DFT results

At the GGA-PBEsol level, RbIBr2 in R-3m shows an E$_{f}$ of -1.1 eV per atom.
According to PET-OMat-S (machine-learned potential), NiPdSn2 in P21/m has an E$_{f}$ of -0.3 eV per atom.